| Formula | Symmetry | Method | Result |
|---|---|---|---|
| C12H22Cl2MgN10O6 | P-1, no. 2 | r²SCAN+rVV10 | magnitude of CQ(Cl) 4.90 MHz; highest-frequency Cl NQR line 2.54 MHz |
| CaGeMg3N4 | Cm, no. 8 | r2SCAN | magnitude of CQ(Ge) 28.8 MHz; highest-frequency Ge NQR line 4.79 MHz |